DFT results

MgAl2O4 spinel (Fd-3m), interstitial Ru
functional: r2SCAN
remark: the spin is unsure; a lower state may be missing
unpaired electrons (charge +5): 3
unpaired electrons (charge +3): 1
unpaired electrons (charge +2): 0.0
unpaired electrons (charge +1): 1
unpaired electrons (charge -1): 1
unpaired electrons (charge -2): 0.0

zinc-blende boron nitride, point defect Ta_i
functional: r2SCAN
remark: the spin is unsure; a lower state may be missing; the guest may have taken a host atom's site
unpaired electrons (charge +3): 0.0
unpaired electrons (charge +1): 0.0
unpaired electrons (charge 0): 1
local moment on the Ta atom (charge 0, in its PAW sphere): 0.55 μB